Calculated properties

When a free-standing (110) slab of monoclinic (P21/c) Hf$_{0.5}$Zr$_{0.5}$O$_{2}$ with 8 cation layers (alternating Hf/Zr planes, under +1.5% in-plane biaxial strain, no adsorbates) is calculated with r2SCAN+rVV10 (remark: not checked against measurements), the mean bond length in cation plane 1 from the higher-E$_{vac}$ surface is 2.078 Å, the mean bond length in cation plane 2 from the higher-E$_{vac}$ surface is 2.137 Å, the mean bond length in cation plane 3 from the higher-E$_{vac}$ surface is 2.132 Å, the mean bond length in cation plane 4 from the higher-E$_{vac}$ surface is 2.141 Å, the mean bond length in cation plane 5 from the higher-E$_{vac}$ surface is 2.139 Å and the mean bond length in cation plane 6 from the higher-E$_{vac}$ surface is 2.133 Å. We ran r2SCAN+rVV10 on a free-standing (112) slab of tetragonal (P42/nmc) HfO$_{2}$ with 8 cation layers (top and bottom surfaces each with 3 O swapped for as many NH per 36 Å², Miller indices of the 3.6 × 3.6 × 5.2 Å cell) (remark: not checked against measurements) and found that its avg. bond length (cation layer no. 1 from the surface, top/bottom avg.) is 2.133 Å, its avg. bond length (cation layer no. 2 from the surface, top/bottom avg.) is 2.130 Å, its avg. bond length (cation layer no. 3 from the surface, top/bottom avg.) is 2.151 Å and its avg. bond length (cation layer no. 4 from the surface, top/bottom avg.) is 2.135 Å.